{"formula": "InGeTe2", "sg": "R-3m", "case": "+3% biaxial strain in the (0001) plane", "xc": "BEEF-vdW", "frequency of the lowest Γ-point optical mode (negative values denote imaginary frequencies) [1/cm]": -48.38}
{"formula": "monoclinic ordered BaTe0.6S0.2Se0.2", "sg": "#8", "case": "+1.8% shear, axes [001] and [010]", "xc": "DFT (PBEsol)", "frequency of the lowest Γ-point optical mode (negative values denote imaginary frequencies) [1/cm]": 45.29}
{"formula": "tetragonal AgPbTeF", "sg": "#129", "case": "P = 3 GPa", "xc": "r2SCAN meta-GGA", "frequency of the lowest Γ-point optical mode (negative values denote imaginary frequencies) [1/cm]": 42.39, "ε_∞ (isotropic average)": 10.07, "orientationally averaged refractive index in the long-wavelength limit": 3.173}
{"formula": "monoclinic ordered Cs0.5Rb1.5TlInTe2", "sg": "#6", "xc": "r2SCAN meta-GGA", "frequency of the lowest Γ-point optical mode (negative values denote imaginary frequencies) [1/cm]": 20.27}
{"formula": "trigonal Ge3S2Se4", "sg": "#164", "xc": "vdW-DF2", "frequency of the lowest Γ-point optical mode (negative values denote imaginary frequencies) [1/cm]": 25.60}
{"formula": "trigonal Mo2TiS3Se3", "sg": "#156", "xc": "rVV10", "frequency of the lowest Γ-point optical mode (negative values denote imaginary frequencies) [1/cm]": 26.38}
{"formula": "tetragonal TiRhZn", "sg": "#99", "xc": "DFT (PBEsol)", "frequency of the lowest Γ-point optical mode (negative values denote imaginary frequencies) [1/cm]": 96.67, "phonon contribution to the basal-plane electrical resistivity at 300 K [uOhm cm]": 31.83, "c-axis ρ_e-ph at 300 K [uOhm cm]": 244.6, "electron-phonon coupling parameter": 0.335, "electronic mean free path ℓ at 300 K [nm]": 7.379}
{"formula": "In2Ga3P2As3", "sg": "Imm2", "case": "+2% biaxial strain in the (001) plane, other dimensions held", "xc": "r2SCAN meta-GGA", "frequency of the lowest Γ-point optical mode (negative values denote imaginary frequencies) [1/cm]": 52.29}
{"formula": "cubic TiMnRhPb", "sg": "#216", "xc": "r2SCAN meta-GGA", "frequency of the lowest Γ-point optical mode (negative values denote imaginary frequencies) [1/cm]": 181.3}
{"formula": "orthorhombic Al5N2As3", "sg": "#44", "xc": "MACE-MPA-0 (machine-learned potential)", "remark": "doubtful: it relaxed to a cell whose proportions differ from the given one's by over 8%", "frequency of the lowest Γ-point optical mode (negative values denote imaginary frequencies) [1/cm]": 78.47}
{"formula": "Mo2S2SeTe", "sg": "Cm", "case": "-1% biaxial strain in the (100) plane", "xc": "PET-OMAD-S+D3(BJ) (machine-learned potential)", "frequency of the lowest Γ-point optical mode (negative values denote imaginary frequencies) [1/cm]": 118.9}
{"formula": "cubic MgY3O", "sg": "#221", "xc": "MACE-MPA-0 (machine-learned potential)", "frequency of the lowest Γ-point optical mode (negative values denote imaginary frequencies) [1/cm]": 113.3}
{"formula": "PdSbAs", "sg": "Pmn21", "case": "+1.6% biaxial strain in the (001) plane", "xc": "HISS", "frequency of the lowest Γ-point optical mode (negative values denote imaginary frequencies) [1/cm]": 85.47}
{"formula": "Ba2CN2Br2", "sg": "C2/m", "case": "-1% biaxial strain in the (001) plane", "xc": "r2SCAN meta-GGA", "frequency of the lowest Γ-point optical mode (negative values denote imaginary frequencies) [1/cm]": 60.88, "ε_∞ (isotropic average)": 3.190, "orientationally averaged refractive index in the long-wavelength limit": 1.786}
{"formula": "stannite-type Cu2ZnSiTe4", "case": "P = 3 GPa", "xc": "r2SCAN meta-GGA", "frequency of the lowest Γ-point optical mode (negative values denote imaginary frequencies) [1/cm]": 52.90}
{"formula": "rutile germanium dioxide", "sg": "#136", "case": "+3% shear, axes [001] and [100]", "xc": "rigid-ion Morse (force field)", "frequency of the lowest Γ-point optical mode (negative values denote imaginary frequencies) [1/cm]": 213.0}
{"formula": "rhombohedral CsNa2BiF6", "sg": "#146", "xc": "HSE06 hybrid DFT", "frequency of the lowest Γ-point optical mode (negative values denote imaginary frequencies) [1/cm]": 58.41}
{"formula": "rhombohedral RbAgBr2", "sg": "#166", "xc": "r2SCAN meta-GGA", "frequency of the lowest Γ-point optical mode (negative values denote imaginary frequencies) [1/cm]": 53.42, "ε_∞ (isotropic average)": 3.376, "orientationally averaged refractive index in the long-wavelength limit": 1.837, "birefringence Δn (n_e − n_o)": -0.084}
{"formula": "MgZnPb2As4", "sg": "I-4", "case": "+1.2% uniaxial strain along [100]", "xc": "DFT (PBEsol)", "frequency of the lowest Γ-point optical mode (negative values denote imaginary frequencies) [1/cm]": 42.99}
{"formula": "tetragonal ErIrSi3", "sg": "#107", "xc": "SevenNet-0 (machine-learned potential)", "frequency of the lowest Γ-point optical mode (negative values denote imaginary frequencies) [1/cm]": 71.44}
{"formula": "orthorhombic NaPSSe2", "sg": "#71", "xc": "HSE06 hybrid DFT", "frequency of the lowest Γ-point optical mode (negative values denote imaginary frequencies) [1/cm]": -42.79}
{"formula": "MnGaGe", "sg": "P4/nmm", "case": "-0.8% uniaxial strain along [100]", "xc": "HSE06 hybrid DFT", "frequency of the lowest Γ-point optical mode (negative values denote imaginary frequencies) [1/cm]": 81.26}
{"formula": "SrAl2Te4", "sg": "P4/nbm", "case": "-2% biaxial strain in the (110) plane", "xc": "DFT (PBEsol)", "frequency of the lowest Γ-point optical mode (negative values denote imaginary frequencies) [1/cm]": 38.12}
{"formula": "monoclinic strontium titanate", "sg": "#11", "xc": "r2SCAN meta-GGA", "frequency of the lowest Γ-point optical mode (negative values denote imaginary frequencies) [1/cm]": 62.76}
{"formula": "tetragonal Na2CdSnS4", "sg": "#82", "case": "+3.38% shear, axes [110] and [001]", "xc": "r2SCAN meta-GGA", "frequency of the lowest Γ-point optical mode (negative values denote imaginary frequencies) [1/cm]": 73.00, "ε_∞ (isotropic average)": 4.156, "orientationally averaged refractive index in the long-wavelength limit": 2.039}
{"formula": "monoclinic Cu5In", "sg": "#12", "xc": "r2SCAN meta-GGA", "frequency of the lowest Γ-point optical mode (negative values denote imaginary frequencies) [1/cm]": 75.77}
{"formula": "trigonal CaInSiH", "sg": "#156", "xc": "HSE06 hybrid DFT", "frequency of the lowest Γ-point optical mode (negative values denote imaginary frequencies) [1/cm]": 124.8}
{"formula": "cubic ScRhNiHg", "sg": "#216", "xc": "r2SCAN meta-GGA", "frequency of the lowest Γ-point optical mode (negative values denote imaginary frequencies) [1/cm]": 135.4}
{"formula": "TiCu3Al2", "sg": "P4/mmm", "xc": "HSE06 hybrid DFT", "frequency of the lowest Γ-point optical mode (negative values denote imaginary frequencies) [1/cm]": 115.9}
{"formula": "Hg2Cd2Se3Te", "sg": "P-4m2", "xc": "r2SCAN meta-GGA", "frequency of the lowest Γ-point optical mode (negative values denote imaginary frequencies) [1/cm]": 13.05}
{"formula": "tetragonal Ti3IrRh2", "sg": "#123", "xc": "PET-OMat-S (machine-learned potential)", "frequency of the lowest Γ-point optical mode (negative values denote imaginary frequencies) [1/cm]": 60.74}
{"formula": "CsHF", "sg": "C2/m", "case": "-1.5% uniaxial strain along [100]", "xc": "r2SCAN meta-GGA", "frequency of the lowest Γ-point optical mode (negative values denote imaginary frequencies) [1/cm]": 33.36, "ε_∞ (isotropic average)": 2.073, "orientationally averaged refractive index in the long-wavelength limit": 1.440}